First-principles data

crystal  space group  functional  mean distance from the Pt site to its first shell of neighbours [Å]
Pt2GeSi  #4  PBE  3.000
Cd4Pt3  #12  PBE  2.810
Al4Pt3  #12  PBEsol  2.666